Calculated properties

crystal	symmetry	system	method	remark	result
4H-silicon carbide	-	Mg substitutional on Si complexed with a C interstitial (Mg_Si–C_i), 4H polytype, charge -1, spin 1/2, on the quasi-cubic site of Si, about Cs symmetry, nucleus: C with 3 Si at 1.82 Å and 1 Mg at 2.05 Å, 2.95 Å from the atom with the most spin, mean of 2 alike	PBEsol on HSE06 geometries	-	isotropic ¹³C hyperfine coupling constant 7.74 MHz; dipolar part of the ¹³C hyperfine interaction, (A∥ − A_iso)/2 1.47 MHz; local spin population from Voronoi analysis 0.013 electrons
slab model of the monoclinic Hf0.5Zr0.5O2 (-111) surface (P21/c, free-standing, 6 cation layers)	-	Hf and Zr in alternate planes, bare, doped with 1 Ba for Hf and 1 O vacancy per 44 Å² cell, dopants in the outermost cation layer	LDA on r2SCAN+rVV10 geometries	not checked against measurements	E_sol per Ba (rocksalt BaO → monoclinic HfO2) -1.224 eV per Ba; vacuum-level step change ΔΔE_vac (doped minus undoped, dopant side minus opposite side) -1.79 eV
α-cristobalite SiO2(101) surface with 4.9 single silanol groups/nm²	-	reaction O-SiMe2Cl* + H2O → O-SiMe2(OH)* + HCl (co-reactant's ligand exchange; following O-H* + SiMe2Cl2 → O-SiMe2Cl* + HCl; the grafted Si is bonded to one O of the surface), 1.63 nm² cell	r2SCAN+rVV10	-	equilibrium length of the product's newly created Si-O bond 1.65 Å; equilibrium length of the product's newly created H-O bond 0.98 Å
amorphous phase of In-Ga-Zn-O with 4:1:1 cation stoichiometry	-	O atom (bonded to 3 In and 1 Zn; 3.49 Å from the defect) at an O vacancy holding one H (charge -1; as H on metal; the missing O was bonded to 3 In; nearest metals In at 2.0 Å, In at 2.1 Å, In at 2.3 Å, In at 3.1 Å and In at 3.3 Å)	DFT-r2SCAN	such values missed their lab check; a learned potential made the glass; metals trap two of the electrons, and in HSE06 such forms are almost never as stable as charge +1; includes a lasting rearrangement of the glass; the sign means little, as η is near 1	nuclear quadrupole coupling constant C_Q of ¹⁷O -3.16 MHz; quadrupole asymmetry parameter η 0.91
amorphous ternary oxide containing indium and zinc in a mole ratio of 5 to 1	-	O atom (bonded to 4 In; 2.85 Å from the defect) at an O vacancy (charge +2; the missing O was bonded to 3 In; nearest metals In at 1.9 Å, In at 2.1 Å, In at 3.0 Å, In at 3.6 Å and In at 3.7 Å)	DFT-r2SCAN	such values missed their lab check; a learned potential made the glass; includes a lasting rearrangement of the glass	nuclear quadrupole coupling constant C_Q of ¹⁷O 3.08 MHz; quadrupole asymmetry parameter η 0.29
amorphous ternary oxide containing indium and zinc in a mole ratio of 1 to 3	-	O atom (bonded to 4 Zn; 3.89 Å from the defect) at an O vacancy holding two H (charge +2; as one H on metal and a hydroxyl; the missing O was bonded to 1 In and 3 Zn; nearest metals In at 1.9 Å, Zn at 2.2 Å, Zn at 2.2 Å, Zn at 2.3 Å and In at 3.3 Å)	DFT-r2SCAN	such values missed their lab check; a learned potential made the glass	nuclear quadrupole coupling constant C_Q of ¹⁷O 3.49 MHz; quadrupole asymmetry parameter η 0.14
hydroxylated (-111) face of monoclinic-phase ZrO2 bearing 4.5 bridging OH groups per square nanometer	-	C atom (in C4H11N2Zr; bonded to 3 H and N; one of 3 alike) of the adsorbed product of the step O-Zr(NMe2)3* → O-Zr(NMe2)(NMeCH2)* + HNMe2 (earlier: Zr(NMe2)4 binds at O-H and loses NMe2 as HNMe2), coverage 0.75 per nm²	r2SCAN ΔSCF on r2SCAN+rVV10 geometries	not checked against measurements; the product may have lower forms	C 1s BE shift relative to the average over 8 C atoms with 3 H and one N neighbor in free Zr(NMe2)4 molecules -0.79 eV; initial-state part of the C 1s shift (relative to C bonded to 3 H and N in gaseous Zr(NMe2)4, a mean over 8 such atoms) 0.36 eV; final-state (screening) part of the C 1s shift relative to C bonded to 3 H and N in gaseous Zr(NMe2)4, a mean over 8 such atoms -1.15 eV
(0001)-oriented α-Al2O3 with its surface hydroxylated to 15.3 bridging OH per nm²	-	O atom (in a molecule with no bond to the surface; bonded to C; one of 2 alike) of intact adsorbed CoCp(CO)2, coverage 0.73 per nm²	PBEsol ΔSCF on r2SCAN+rVV10 geometries	its lab check passed, but had no case like this	O 1s core-level binding energy (CLBE, from the surface's pre-adsorption vacuum level, aligned to one measured peak) 538.34 eV; O 1s core-level shift with respect to the substrate line 4.00 eV
cubic PtAl2 (platinum dialuminide)	Fm-3m	Bi-for-Al substitution, rich limits set by the pure elements or spontaneous vacancies, ignoring other compounds	RPBE on r2SCAN geometries	not checked against measurements	solution energy of Bi under Pt-rich conditions, relative to bulk Bi 0.54 eV; solution energy of Bi under Al-rich conditions, relative to bulk Bi 1.85 eV
NH2/H-terminated GaN(10-10) (one NH2 on each surface Ga, one H on each surface N)	-	band of the Ga-N stretch of NH2 bonded to Ga (2 modes per cell) at the reacting site before the step N-H* + SiMe3(NMe2) → N-SiMe3* + HNMe2, 1.0 nm² cell	DFT-PBEsol	not checked against measurements; rough, from few k-points	per-cell infrared absorption intensity summed over x and y in the surface plane 130 km/mol
amorphous phase of In-Ga-Zn-O with 3:1:1 cation stoichiometry	-	Ga atom (bonded to 4 O; 3.14 Å from the defect) at interstitial H (charge -1; as H on metal; nearest metals Zn at 1.7 Å, In at 1.8 Å, Zn at 2.8 Å, Ga at 3.1 Å and In at 3.2 Å)	LAK on r2SCAN geometries	such values missed their lab check; a learned potential made the glass; usually not the lowest form at this charge	⁷¹Ga quadrupole coupling constant (C_Q) 15.0 MHz
reaction Ni(tmeda)(C2H5)Cl* → Ni(tmeda)Cl* + C2H5* on Ni(111)	-	tmeda: tetramethylethylenediamine	harmonic transition-state theory on RPBE//rev-vdW-DF2	the barrier may be too low, as DFT didn't follow the whole path	log10(kf/s⁻¹) at 200 °C 9.9; log10(kf/s⁻¹) at 300 °C 10.4; log10(kf/s⁻¹) at 400 °C 10.7; log10 of the site-normalized backward rate constant in s⁻¹ at unit coverages, 300 °C 1.0
B substituting for Si at the (211) twin boundary in C11b MoSi2	-	substituting for Si 1.2 Å from the boundary plane, one solute atom per 0.85 nm²	DFT-r2SCAN	not checked against measurements	segregation energy from substitutional solution in the MoSi2 bulk (negative when the solute is bound) -0.46 eV
TaN (tantalum nitride)	P-6m2	phosphorus trapped by the tantalum vacancy, P next to 2 N	DFT-r2SCAN	-	shortest P-N interatomic distance 1.94 Å; distance from P to the nearest ideal Ta lattice site (vacant) 0.47 Å
luzonite Ga3AlAs4	-	Pt interstitial (Pt_i), an ordered alloy	r2SCAN with HSE06 band edges	a lower state may be missing; spin-orbit coupling matters here, and is left out; less sure for a partly filled d or f shell	E(+1/0) - E_VBM 0.24 eV; E_CBM - E(+1/0) 1.43 eV
BN	F-43m	C on N's site next to C on N's site, charge +1, spin 1/2, about C2v symmetry, nucleus: B with 2 N at 1.51 Å and 2 C at 1.59 Å, 1.59 Å from the atom with the most spin	r2SCAN on HSE06 geometries	in a test radical the isotropic part was over 25% off the all-electron value	isotropic component of the boron-11 hyperfine interaction -6.48 MHz; b(¹¹B) (A∥ = a + 2b) -1.38 MHz
dissociation of adsorbed Mo(N(CH3)2)4 into adsorbed Mo(N(CH3)2)3 and adsorbed N(CH3)2 on Mo(321) carrying 10.8 H atoms per nm²	-	1.67 nm² cell	rev-vdW-DF2	this method missed its lab check on clean surfaces' barriers	activation energy (Ea) relative to the adsorbed reactant state 0.19 eV; ETS relative to the gas-phase reactant -2.73 eV
Zn_Hf defect near the interface between amorphous HfO2 and the amorphous In3GaZn2O8 beneath it	-	0.9 Å into the amorphous HfO2 from interface 2, at a site bonded to 8 O	HISS	one site in one model; shallow levels aren't counted; includes a wider rearrangement of the stack	preferred charge state for a Fermi level at the valence band top of amorphous In3GaZn2O8 2 e; charge state of lowest formation energy at the conduction band minimum of amorphous In3GaZn2O8 -2 e
bare SnO2 rutile (110) surface	-	C atom (in CHO2; bonded to H and 2 O) of reacted HCOOH (split into CHO2 (on Sn) and H (on O)), coverage 0.78 per nm²	r2SCAN ΔSCF on r2SCAN+rVV10 geometries	not checked against measurements; other products may be lower	initial-state C 1s binding-energy shift referenced to C with one H and 2 O neighbors in gas-phase HCOOH 1.76 eV
hydroxyl-terminated monoclinic HfO2(-111) with 2.3 terminal and 2.3 bridged OH per nm²	-	band of the Hf-O stretch of OH bonded to two Hf (the lower in wavenumber of 2 such; one mode per cell) at the reacting site after the step O-H* + HfBr4 → O-HfBr3* + HBr, 1.3 nm² cell	DFT-PBEsol	the product may have lower forms	bond length averaged over the stretching bonds 2.141 Å
inward transport of atomic nitrogen at the ScSi (010) facet terminated by scandium	-	axes c < a < b, the most weakly bound atom of an adsorbed layer of 5.2 N atoms/nm² (3 per cell), with the others left on the surface, from its most stable site on the surface to that up to 2.15 Å deep	rev-vdW-DF2 + harmonic transition-state theory	not checked against measurements; a lower route may have been missed	base-10 logarithm of the rate constant in s⁻¹ at 200 °C 7.3; base-10 logarithm of the rate constant in s⁻¹ at 300 °C 8.2; base-10 logarithm of the rate constant in s⁻¹ at 400 °C 8.9
rutile cell of 16 TiO2 formula units in which 1 Ga and 1 V occupy Ti sites	-	lowest arrangement found, stress-free, space group Cm, the ideal rutile cell's axes a ≤ b	DFT (LDA)	not checked against measurements; undoped rutile TiO2 comes out much too soft; includes local shifts around the defects	average polar displacement of Ti along a 0.009 Å; avg. Ti polar shift ∥ b 0.009 Å; mean Ti polar displacement along the c axis 0.017 Å
amorphous Si36O75H6 cell representing SiO2 with one OH per six silicon atoms	-	one NO molecule, at one cell's lowest site, centred 3 Å from the nearest atom of the undisturbed glass, closest contact N to O 3.00 Å	rev-vdW-DF2 on r2SCAN+rVV10 geometries	not checked against measurements; the glass is a bond-switching model; the search can miss sites where the gas takes an electron or reacts	dissolution energy (referenced to the free gas, negative if favorable) -0.32 eV
hydroxylated hexagonal La2O3(0001), with 10.0 OH per nm²	-	reaction O-H* + AlEt3 → O-AlEt2* + C2H6 (first ligand exchange), 1.20 nm² cell	rev-vdW-DF2//r2SCAN+rVV10	not checked against measurements	adsorption energy of the reactant before it reacts (negative values mean binding) -2.11 eV; reaction energy ΔE, separated reactants → separated products -3.17 eV; best-site reaction energy including product desorption, from separated reactants to separated products (best of the sites found) -3.24 eV; reaction energy excluding product desorption (separated reactants to adsorbed products) -3.44 eV; energy needed to release the adsorbed product into the gas phase 0.26 eV